Computed values

Compound  Space group  System  Functional  Remark  Electron work function [eV]
(110)-oriented Mo1 Ni1 O4 surface  No. 63  thickness t = 9.4 Å  GGA-PBEsol  -  4.52
BaSrGe3  Cmcm  (001) surface, 8.4 Å film  r2SCAN+SOC  -  3.08
BaIrGa2  P63/mmc  (10-10) surface, 7.4 Å film  r²SCAN  -  3.44
(0001)-oriented Au1 Ni3 Sb8 surface  No. 148  thickness t = 3.6 Å  BEEF-vdW  -  4.45
Y2ZnAl  Fm-3m  (110) surface, 7.5 Å film  mBEEF  -  3.80
Co1 Fe4 Si1  -  (101) surface slab, slab thickness of about 11 Å, indexed in the ordered cell, Fe atoms nearest the surface replaced with Ni  GGA-PBEsol  -  4.67
LaAu2Ag2  I4/mmm  (100) surface, 8.0 Å film  HISS  -  3.44
(110)-oriented Ni1 Y3 surface  No. 62  thickness t = 8.3 Å  GGA-PBEsol  -  3.20
(10-10)-oriented Bi2 Ca1 In2 surface  No. 194  thickness t = 8.0 Å  HISS  -  4.03
GaAlSe3  -  neutral Al vacancy in a sheet, 60-atom cell  r2SCAN+D3(BJ)-ATM  doubtful  6.18
Sb1 Se4 Ti1  No. 12  two-dimensional crystal, 2-layer stack  HSE06+D3(BJ)  -  5.65
GdIr2Si2  I4/mmm  (100) surface, 4.0 Å film  GGA-PBEsol  not the ground state  4.51